ScCu2P2 [P-3m1, trigonal], (01-11) facet; the study of adsorption in BEEF-vdW (on RPBE's structures); σ(E_ads) of CH3 from the BEEF-vdW ensemble 0.10 eV